{"compound": "alpha-quartz SiO2", "space_group": "P3221", "system": "C on O's site next to interstitial Na, charge 0, spin 1/2, about C1 symmetry, nucleus: Si with 3 O at 1.61 to 1.62 Å and 1 C at 1.82 Å, 1.82 Å from the atom with the most spin", "method": "PBEsol on HSE06 geometries", "net spin on the atom (in its Voronoi cell) [electrons]": 0.015}
{"compound": "HfO2 (hafnium oxide)", "system": "recoiling O atom, monoclinic baddeleyite structure, axes a < b < c, β = 99°, bonded to 4 Hf, 192-atom cell at 0 K, kicked about 3° off the line of one of its bonds, away from that neighbour, 43° from pointing at a bonded neighbour, 129° from the c axis, on a line that passes 0.9 Å from the O atom 3.7 Å ahead, one trajectory after a recoil of 35.7 eV", "method": "r²SCAN molecular dynamics", "kinetic energy of the struck atom (at 312.52 fs) [eV]": 0.57, "kinetic energy of the struck atom (at 469.54 fs) [eV]": 0.02, "kinetic energy of the struck atom (at 702.04 fs) [eV]": 0.05, "kinetic energy of the struck atom (at 1054.53 fs) [eV]": 0.03}
{"compound": "oxygen vacancy (V_O) in the vicinity of the HfSiO4/Si(001) interface", "system": "0.7 Å into the amorphous HfSiO4 from interface 2, the lower (001) face of Si against HfSiO4, total charge +1, reaction: H in the O vacancy → the vacancy + H on a nearby anion", "method": "r²SCAN + harmonic transition-state theory", "remark": "one path at one site in one model; only H's modes are counted; no tunnelling; not checked against measurements", "kinetic isotope effect on the forward rate, hydrogen over deuterium (at 125 °C)": 2.0, "kinetic isotope effect on the forward rate, hydrogen over deuterium (at 400 °C)": 1.7, "kinetic isotope effect on the reverse rate, hydrogen over deuterium (at 125 °C)": 4.5, "kinetic isotope effect on the reverse rate, hydrogen over deuterium (at 400 °C)": 2.6}
{"compound": "the transition state of the gas-phase oxidative addition Rh(C2H4)2(acac) + H2S → RhH(C2H4)2(acac)(SH)", "system": "singlet path; acac: acetylacetonate", "method": "ωB97X-D3(BJ)", "magnitude of the imaginary frequency [cm-1]": 734, "total Hirshfeld charge on the first reactant's atoms [e]": 0.09}
{"compound": "bimolecular gas-phase exchange SiH2ClCH3 + SiH4 → SiH3Cl + SiH3CH3", "method": "transition-state theory with Eckart tunneling on r²SCAN-D4//ωB97X-D3(BJ)", "remark": "not checked against measurements", "log10 of the rate constant in cm³ molecule⁻¹ s⁻¹ (100 °C, high-pressure limit)": -50.5, "log10 of the rate constant in cm³ molecule⁻¹ s⁻¹ (200 °C, high-pressure limit)": -42.7, "log10 of the rate constant in cm³ molecule⁻¹ s⁻¹ (300 °C, high-pressure limit)": -37.6, "log10 of the rate constant in cm³ molecule⁻¹ s⁻¹ (400 °C, high-pressure limit)": -34.0}
{"compound": "clean Ni(111)", "system": "ordered monolayer of the thiol C10H5F17S (R-SH → RS* + ½ H2, R = 1H,1H,2H,2H-perfluorodecyl), 3.21 molecules per nm², 1 per cell", "method": "rev-vdW-DF2", "remark": "not checked against measurements; uncertain by about 0.2 μB", "change in the ferromagnetic slab's spin moment on coating [μB per molecule]": -0.6}
{"compound": "adsorbate-free AlN(10-10)", "system": "ordered monolayer of the phosphonic acid C12H24F3O3P (R-PO(OH)2 → RPO3H* + H*, R = 12,12,12-trifluorododecyl, H* on a surface anion), 2.59 molecules per nm², 2 per cell", "method": "rev-vdW-DF2", "remark": "protons moved, so the layer isn't quite the equation's product", "number of gauche bonds in the tails [per cell]": 0, "mean number of bonds to the surface [per molecule]": 2, "mean bond length from the molecule's O to the surface's Al [Å]": 1.75}
{"compound": "β-Ga2O3", "space_group": "C2/m", "system": "interstitial F, charge -1", "method": "HSE06 (partly with r²SCAN force constants) + T-matrix", "remark": "not checked against measurements; the defect's scattering is probably a little low; a charged defect's resonance can depend on the cell's size", "lowest resonant phonon-scattering frequency (sharp or broad, from the scattering phase shifts) [THz]": 7.7}
{"compound": "TS4 for the aqueous cleavage of the Al-P bond in the Al(OH)2(H2O)-PH2 cluster model of AlP by H3PO4", "system": "3 further explicit waters, etchant at 1 mol/L, a path on which the metal first binds the new group; at this point: Al-P breaks", "method": "ωB97M-V/SMD//B3LYP-D4", "Al-P Wiberg bond order (bond to the leaving group)": 0.26, "intrinsic atomic orbital charge on the central Al [e]": 1.42, "intrinsic atomic orbital charge on the leaving P [e]": 0.15}
{"compound": "Si(100)-(2×1) with the dangling bond of each dimer atom saturated by H", "system": "band of the scissor of CH2 bonded to two C (mixed with the antisymmetric deformation of CH3 bonded to O; one mode per cell) at the reacting site after the step Si-H* + Si(nPr)(OMe)3 → Si-Si(nPr)(OMe)2* + MeOH, 1.2 nm² cell", "method": "GGA-PBEsol", "remark": "not checked against measurements; the product may have lower forms", "infrared intensity (per cell, field normal to the surface) [km/mol]": 0.3}
{"compound": "the reaction Ru(CH2CHCHCH2)(CO)2* → Ru(CO)2* + CH2CHCHCH2* on Ru(0001)", "method": "harmonic transition-state theory on r²SCAN+rVV10//rev-vdW-DF2", "remark": "the same calculation in rev-vdW-DF2 missed its lab check on barriers; a ligand is bound by another atom than usual; the saddle has no imaginary mode on a rigid slab", "log10 of the backward rate constant in s⁻¹ (300 °C, per site at unit coverages)": 6.9}
{"compound": "amorphous ternary oxide containing indium and gallium in a mole ratio of 2 to 1", "system": "In atom (bonded to 6 O at 2.11 to 2.26 Å), defect-free, quenched sample 8", "method": "r²SCAN", "remark": "such values missed their lab check, which had only other elements; a learned potential made the glass", "quadrupole coupling C_Q of ¹¹⁵In [MHz]": 114, "field-gradient asymmetry η": 0.43}
{"compound": "gaseous Cu(dmae)2", "system": "name: bis(2-dimethylaminoethoxo)copper", "method": "G0W0@ωB97X-D3(BJ)//ωB97X-D3(BJ)", "remark": "not checked against measurements", "binding energy of occupied level 37 (counted from the highest, with levels of like energy grouped) [eV]": 15.9, "binding energy of occupied level 38 (counted from the highest, with levels of like energy grouped) [eV]": 16.6, "binding energy of occupied level 39 (counted from the highest, with levels of like energy grouped) [eV]": 16.6, "binding energy of occupied level 40 (counted from the highest, with levels of like energy grouped) [eV]": 16.7, "binding energy of occupied level 41 (counted from the highest, with levels of like energy grouped) [eV]": 19.0, "binding energy of occupied level 42 (counted from the highest, with levels of like energy grouped) [eV]": 19.0}
{"compound": "bare monoclinic ZrO2(001)", "system": "etch step *Zr + *OH + HCl(g) → *Zr-Cl + H2O(g) (HCl turning OH into H2O; once the site has reacted with 1 HCl), 1.07 nm² cell", "method": "r²SCAN+rVV10", "remark": "the reference surface relaxed to a lower form; the surface is metastable, as it has a lower form", "length of the new Zr-Cl bond in the product [Å]": 3.06}
{"compound": "amorphous In-Ga-Zn oxide (In:Ga:Zn = 3:2:1)", "system": "O atom (bonded to 3 In and 1 Ga; 3.48 Å from the defect) at an O vacancy (charge +2; the missing O was bonded to 3 In; nearest metals In at 2.0 Å, In at 2.3 Å, In at 2.4 Å, Ga at 3.1 Å and Ga at 3.4 Å)", "method": "r²SCAN", "remark": "not checked against measurements; a learned potential made the glass; without the cell's charged background, about 0.2 eV higher per unit of positive charge; with the core hole its sign may differ", "initial-state O 1s binding-energy shift (relative to its element's mean in the defect-free film) [eV]": -0.14, "initial-state O 1s binding-energy shift (relative to the same atom without the defect) [eV]": -0.02}
{"compound": "gas-phase dissociative ionization e⁻ + PMe2(tBu) → PMe2⁺ + tBu + 2 e⁻", "method": "PBE0-D3(BJ)//ωB97X-D3(BJ)", "remark": "not checked against measurements", "thermochemical threshold energy at 0 K [eV]": 10.58}
{"compound": "β-Si3N4(0001) surface with 6.0 NH2/nm² and 6.0 NH/nm²", "system": "reaction Si-N-H* + BCl3 → Si-N-BCl2* + HCl (next cycle's ligand exchange; following N-H* + SiCl4 → N-SiCl3* + HCl and then N-SiCl3* + NH3 → N-SiCl2(NH2)* + HCl and then N-SiCl2(NH2)* + NH3 → N-SiCl(NH2)2* + HCl and then N-SiCl(NH2)2* + NH3 → N-Si(NH2)3* + HCl; the grafted Si is bonded to one NH of the surface), 1.50 nm² cell", "method": "HSE06-D3(BJ)//r²SCAN+rVV10 with a ωB97M-V cluster correction", "remark": "not checked against measurements", "adsorption energy before reaction (negative if bound) [eV]": -1.84, "reaction energy (from the separated reactants to the separated products) [eV]": -0.71, "reaction energy (from the separated reactants to the adsorbed products, before desorption) [eV]": -0.95, "desorption energy of the gaseous product [eV]": 0.24}
{"compound": "amorphous In-Zn oxide (In:Zn = 1:2)", "system": "O atom (neighbours Zn at 1.92 Å (which has 4 O), Zn at 1.98 Å (4 O), Zn at 1.98 Å (4 O), Zn at 1.99 Å (4 O)), defect-free, quenched sample 7, rearranged to a lower form, 1 eV broadening, energy scale calibrated to ZnO's measured peak", "method": "r²SCAN with half a core hole", "remark": "not checked against measurements; a learned potential made the glass", "peak cross-section of the O K-edge absorption (1st of 4 peaks) [Mb]": 1.30, "peak cross-section of the O K-edge absorption (2nd of 4 peaks) [Mb]": 0.83, "peak cross-section of the O K-edge absorption (3rd of 4 peaks) [Mb]": 0.68, "peak cross-section of the O K-edge absorption (4th of 4 peaks) [Mb]": 0.55}
{"compound": "bimolecular gas-phase exchange WH(O)F3 + BH3 → WH2(O)F2 + BH2F", "method": "ωB97M-V//ωB97X-D3(BJ)", "Eckart tunneling factor at the highest transition state (100 °C)": 1, "Eckart tunneling factor at the highest transition state (200 °C)": 1, "Eckart tunneling factor at the highest transition state (300 °C)": 1, "Eckart tunneling factor at the highest transition state (400 °C)": 1}
{"compound": "N(CH3)2-precovered (3.9 nm⁻²), Si-terminated NbSi2(10-12) with adsorbed SiH2I", "system": "1.53 nm² cell", "method": "rev-vdW-DF2", "remark": "this method missed its lab check on clean surfaces; the layer rearranges into a higher form than its reference, and a lower one may exist", "formation energy (against SiH4(g), HI(g) and H2(g)) [eV]": -1.42}
{"compound": "outward diffusion of N at the Si/Ti-terminated C54-TiSi2(131) surface", "system": "axes a < b < c, the most weakly bound atom of an adsorbed layer of 9.5 N atoms/nm² (7 per cell), with the others left on the surface, from its most stable site up to 2.15 Å deep to that on the surface", "method": "rev-vdW-DF2 + harmonic transition-state theory", "remark": "not checked against measurements; the layer reconstructs the surface, and other reconstructions may be lower; a lower route may have been missed", "log10 of the rate constant in s⁻¹ (200 °C)": -8.4, "log10 of the rate constant in s⁻¹ (300 °C)": -4.7, "log10 of the rate constant in s⁻¹ (400 °C)": -2.0}
{"compound": "diamond-cubic Ge", "space_group": "Fd-3m", "system": "interstitial Zn, at the measured lattice, charge +1, spin 1/2, about Td symmetry, nucleus: Zn with 10 Ge at 2.56 to 2.88 Å, part of the defect and with the most spin", "method": "PBEsol on HSE06 geometries", "remark": "probably depends on the cell's size", "quadrupole coupling eQVzz/h of ⁶⁷Zn [MHz]": 0.00, "net spin on the atom (in its Voronoi cell) [electrons]": 0.189}
{"compound": "isolated slab with 6 metal-atom layers built from bulk P42/nmc Hf0.5Zr0.5O2 in the (101) orientation", "system": "indexed on a 3.6 × 3.6 × 5.2 Å cell, Hf and Zr in alternate planes, bare, doped with 1 Ba for Hf and 1 O vacancy per 45 Å² cell, dopants in the outermost cation layer", "method": "LDA on r²SCAN+rVV10 geometries", "remark": "not checked against measurements; the doped film is only metastable", "solution energy (taking up rock-salt BaO and giving off monoclinic HfO2) [eV per Ba]": -2.045, "change on doping in the vacuum-level step (face near the dopants minus far face) [eV]": -1.22}
{"compound": "Si2H6* on (CH3)3CN-precovered Si-terminated t-MoSi2(112) (2.4 (CH3)3CN per nm²)", "system": "1.65 nm² cell", "method": "optB88-vdW//rev-vdW-DF2", "remark": "the same calculation in rev-vdW-DF2 missed its lab check on clean surfaces", "adsorption energy (negative if bound) [eV]": -0.46}